Calculated properties

* a 6-atom Co cluster on Ir(111), lowest flat-lying form: r2SCAN+rVV10 shortest Co-Co distance within the cluster 2.50 Å, shortest distance to a surface Ir atom 2.45 Å, net Bader charge on the cluster 1.69 e, net Hirshfeld spin moment on the cluster 13.2 μB, adhesion energy against the free cluster frozen in this shape (positive if bound) 15.21 eV
* gaseous CH2F, name: fluoromethyl radical: binary-encounter-Bethe (BEB) theory on Hartree-Fock orbitals with an ωB97M-V threshold (remark: not checked against measurements) electron energy at the peak of the ionization cross section 96 eV
* the reaction HCHO* → HCO* + H* on Ni-terminated δ-Ni2Si(100) (axes b < a < c): rev-vdW-DF2 C-H distance in the transition state (breaking bond) 1.51 Å, magnitude of the transition state's imaginary frequency (rigid slab) 713 cm-1, net Bader charge on the adsorbate in the transition state -0.38 e, zero-point correction to the forward barrier -0.13 eV
* AlCo (No. 221), freestanding (111) thin film (t = 1.22 nm), atomic layers: 15, termination: Al on both faces: DFT-PBEsol (remark: this method missed its lab check on elements' work functions) work function 4.60 eV
* amorphous Al2O3 surface with an OH density of 7.2 nm⁻², reaction [C5H7O2]* + Mo(C6H6)2 → [C5H7O2]Mo(C6H6)* + C6H6 at a full inhibitor layer of acetylacetone (enol) (bound by Hacac + OH* → C5H7O2* + H2O; 3.6 per nm²), 1.11 nm² supercell, gas pressure 10 Pa: transition-state theory on r2SCAN+rVV10 (remark: not checked against measurements; a structure isn't fully relaxed; from a constrained structure, not a true saddle; one patch of a glass that a learned potential made; the slab has a lower form; the top may be a constrained point on the way into the layer; the true top may be higher; with estimated vibrations) log10 of the reaction probability per collision (250 °C) -16.3
* BeO (No. 186), intrinsic I1 fault on the (0001) plane, biaxially compressed by 2% in the plane: LDA on r2SCAN geometries (remark: not checked against measurements) fault energy 20.8 mJ/m²
* clean Mo(110), tetrakis(dimethylamido)hafnium adsorbed on a full inhibitor layer of butylphosphonic acid (bound by BuPO3H2 → PC4H10O3* + ½ H2; 5.9 per nm²), less one molecule per cell,, 1.54 nm² periodic slab model: transition-state theory on optB88-vdW//r2SCAN+rVV10 (remark: not checked against measurements; the reference layer relaxed to a lower form; with estimated vibrations) log10 of the rate constant of molecular desorption in s⁻¹ (150 °C) 10.7, log10 of the rate constant of molecular desorption in s⁻¹ (250 °C) 12.3
* amorphous Ga2O3, O atom (neighbours Ga at 1.90 Å (which has 5 O), Ga at 1.97 Å (3 O), Ga at 2.17 Å (5 O); 3.02 Å from the defect) at interstitial H (charge -1; as H on metal; nearest metals Ga at 1.5 Å, Ga at 2.3 Å, Ga at 3.0 Å, Ga at 3.4 Å and Ga at 3.5 Å): DFT (r2SCAN) (remark: not checked against measurements; a learned potential made the glass; usually not the lowest form at this charge; includes a lasting rearrangement of the glass; without the cell's charged background, about 0.2 eV higher per unit of positive charge; with the core hole its sign may differ) initial-state O 1s binding-energy shift (relative to its element's mean in the defect-free film) 0.08 eV, initial-state O 1s binding-energy shift (relative to the same atom without the defect) 0.60 eV